r2SCAN meta-GGA predicts that a vacancy on the O sublattice in monoclinic HfO2 (#14) (charge +2, on the O site with 3 Hf at 2.04 to 2.14 Å, atom: O with 4 Hf at 2.08 to 2.40 Å, 2.1 Å from the defect) has an O Bader charge q (ground state) of -1.37 e and a change in O Bader charge relative to the perfect crystal of -0.02 e.
r²SCAN on r²SCAN+rVV10 geometries predicts that a surface O atom (bonded to 3 Al; accepting an H bond from O; 2.9 Å below the adsorbate-free surface's top heavy atom) beside intact adsorbed AlCl3 on amorphous Al2O3 with 7.2 OH per nm² (coverage 0.90 per nm²) (remark: one small patch, and a learned potential made the glass; the surface is metastable, as it has a lower form; a bond of the surface opens) has a ground-state q_Bader(O) of -1.64 e and a Bader charge of O with the core hole (hole charge included) of -0.94 e.
r2SCAN meta-GGA predicts that the Mg-vacancy pair (Mg_Si–V_O) in α-quartz SiO2 (net charge 0 e) has a q_Bader(O) for one atom 4.7 Å from the defect center of -1.61 e, a q_Bader(Si) for one atom 5.1 Å from the defect center of 3.21 e and a 2-atom average of the Si net atomic charge (Bader) at 5.2 Å from the defect center of 3.21 e.
r2SCAN meta-GGA gives the C-C pair (C_O–C_O) in ordered Hf0.5Zr0.5O2 (#7) (orthorhombic (polar), alternately stacked (001) planes of Hf and Zr, defect charge +2, first site: O–Hf 2.04–2.13 Å (×2) and O–Zr 2.17 Å (×1), second site: O–Hf 2.04–2.14 Å (×2) and O–Zr 2.17 Å (×1)) (remark: leaves out electrons in basins with no nucleus) a q_Bader(O) for one atom 2.8 Å from the defect center of -1.35 e, a q_Bader(O) for one atom 3.0 Å from the defect center of -1.34 e, a q_Bader(Zr) for one atom 3.0 Å from the defect center of 2.65 e, a q_Bader(O) for one atom 3.4 Å from the defect center of -1.33 e, a q_Bader(Zr) for one atom 3.5 Å from the defect center of 2.69 e and a q_Bader(O) for one atom 3.5 Å from the defect center of -1.33 e.
r2SCAN meta-GGA gives the Ge-O pair (Ge_Zr–O_i) in baddeleyite (ZrO2) (O site (3 × Zr, 2.05–2.16 Å), q = +2) a q_Bader(O) for one atom 1.4 Å from the defect center of -0.69 e, a q_Bader(O) for one atom 1.8 Å from the defect center of -0.69 e, a q_Bader(O) for one atom 2.0 Å from the defect center of -1.32 e, a q_Bader(O) for one atom 2.1 Å from the defect center of -0.75 e, a q_Bader(Zr) for one atom 2.1 Å from the defect center of 2.66 e and a q_Bader(O) for one atom 2.2 Å from the defect center of -1.29 e.